Calculated properties

ScGeSbTeSe3 (Pm)
functional: rev-vdW-DF2
ρ: 5.468 g/cm3
mean nearest-neighbour (NN) spacing: 2.728 Å
lattice parameter a: 6.869 Å
cell parameter along the b axis: 3.982 Å
c: 13.64 Å
β (conventional cell): 100.5 °

ordered Sn0.0625Si0.3125Ge0.625 (Imm2, No. 44)
functional: DFT-PBE
ρ: 4.375 g/cm3
mean nearest-neighbour (NN) spacing: 2.445 Å
lattice parameter a: 8.084 Å
cell parameter along the b axis: 8.090 Å
c: 11.44 Å
mean nearest-neighbour (NN) distance of tin for a coordination number of 4: 2.571 Å

Ge2Sb2Te5 (Cm)
functional: DFT-PBEsol
ρ: 6.380 g/cm3
mean nearest-neighbour (NN) spacing: 2.844 Å
lattice parameter a: 13.32 Å
cell parameter along the b axis: 5.996 Å
c: 9.413 Å
β (conventional cell): 134.7 °
lab value: Ge2Sb2Te5 (phase not stated): density = 6.15 g/cm³ (approximate)

LiGdAg2 (P4/mmm)
functional: DFT-PBEsol
ρ: 7.639 g/cm3
mean nearest-neighbour (NN) spacing: 2.995 Å
mean nearest-neighbour (NN) distance of gadolinium for a coordination number of 8: 2.995 Å
mean nearest-neighbour (NN) distance of lithium for a coordination number of 8: 2.995 Å